Calculated properties

Compound  Space group  System  Method  Remark  Result
amorphous InGaZnO4 cooled from the melt at 270 K/ps  -  O atom (neighbours Ga at 1.87 Å (which has 4 O), Ga at 1.88 Å (4 O), In at 2.20 Å (6 O)), non-defective cell, melt-quench realization 2  r²SCAN ΔSCF  not checked against measurements; a learned potential made the glass  core-level O 1s binding-energy shift (relative to its element's mean in the defect-free film) 0.18 eV
Si(001)–HfO2 interface  -  O atom (bonded to 3 Hf at 1.99 to 2.32 Å; 3.3 Å from the defect's centre; 3.0 Å into the amorphous HfO2 from the interface) at an O vacancy (charge +2; 4.2 Å into the amorphous HfO2 from the interface) in a stack  PBEsol ΔSCF on HSE06 geometries  atoms' shifts narrowly missed their lab check; one small model of the interface; includes a wider rearrangement of the stack; atoms move off their sites; the defect has rebonded away from its first site; not converged with the cell's size  core-level O 1s binding-energy shift (relative to the same atom without the defect) 1.02 eV; initial-state part of the O 1s shift (relative to the same atom without the defect) 1.09 eV; final-state (screening) part of the O 1s shift (relative to the same atom without the defect) -0.07 eV
amorphous HfO2 on amorphous SiO2 (model 2)  -  O atom (bonded to 4 Hf at 2.11 to 2.39 Å; 2.6 Å into the amorphous HfO2 from the interface) in a stack  PBEsol ΔSCF on HSE06 geometries  atoms' shifts narrowly missed their lab check; one small model of the interface  core-level O 1s binding-energy shift (relative to the mean line inside the amorphous HfO2) 0.06 eV; initial-state part of the O 1s shift (relative to the mean line inside the amorphous HfO2) 0.07 eV; final-state (screening) part of the O 1s shift (relative to the mean line inside the amorphous HfO2) -0.01 eV
a-InGaZnO (In:Ga:Zn = 5:1:3)  -  O atom (of a hydroxyl; neighbours Zn at 2.03 Å (which has 4 O), In at 2.36 Å (6 O), In at 2.39 Å (6 O); H at 0.969 Å; 0.97 Å from the defect) at interstitial H (charge +1; as a hydroxyl; nearest metals Zn at 2.4 Å, In at 2.7 Å, Ga at 2.8 Å, In at 2.8 Å and Zn at 3.0 Å)  r²SCAN ΔSCF  a learned potential made the glass; without the cell's charged background, about 0.2 eV higher per unit of positive charge  core-level O 1s binding-energy shift (relative to its element's mean in the defect-free film) 1.69 eV
H_fcc/Ru(0001) at θ_H = 1  -  O atom (in HO2; bonded to H and O, and to Ru of the surface) of reacted O2 (turned into HO2 (with H from the slab, on Ru)), 0.99 nm⁻² coverage  r²SCAN ΔSCF on r²SCAN+rVV10 geometries  not checked against measurements; other products may be lower  core-level O 1s binding-energy shift (relative to O bonded to 2 H in gaseous H2O, after adding the adsorbate-free surface's work function) -2.68 eV; initial-state part of the O 1s shift (relative to O bonded to 2 H in gaseous H2O, after adding the adsorbate-free surface's work function) 3.01 eV; final-state (screening) part of the O 1s shift (relative to O bonded to 2 H in gaseous H2O, after adding the adsorbate-free surface's work function) -5.69 eV
amorphous-Al2O3/bixbyite-In2O3(001) stack  -  O atom (bonded to 3 Al at 1.78 to 2.06 Å; 2.2 Å from the defect's centre; 5.4 Å into the amorphous Al2O3 from the interface) at interstitial H (charge +1; 4.2 Å into the amorphous Al2O3 from the interface) in a stack  r²SCAN ΔSCF on HSE06 geometries  atoms' shifts narrowly missed their lab check; one small model of the interface; includes a wider rearrangement of the stack  core-level O 1s binding-energy shift (relative to the same atom without the defect) 0.78 eV
non-crystalline HfO2 on top of a single MoS2 monolayer  -  O atom (bonded to 3 Hf at 1.96 to 2.19 Å; 2.3 Å from the defect's centre; 1.7 Å into the amorphous HfO2 from the interface) at an O vacancy (charge +2; 2.1 Å into the amorphous HfO2 from the interface) in a stack  PBEsol ΔSCF on HSE06+D3(BJ) geometries  atoms' shifts narrowly missed their lab check; one small model of the interface  core-level O 1s binding-energy shift (relative to the same atom without the defect) 0.99 eV; initial-state part of the O 1s shift (relative to the same atom without the defect) 0.99 eV; final-state (screening) part of the O 1s shift (relative to the same atom without the defect) 0.00 eV
bixbyite In2O3  Ia-3, cubic  germanium atom occupying an indium lattice site paired with a silicon atom occupying an indium lattice site (Ge(In)–Si(In)), charge +2, on the In site with 6 O at 2.13 to 2.23 Å, atom: O with 1 Si at 1.69 Å and 2 In at 2.32 to 2.47 Å, 1.7 Å from the defect  HSE06 ΔSCF on r²SCAN geometries  such values missed their lab check  core-level O 1s binding-energy shift (relative to the perfect crystal) 1.13 eV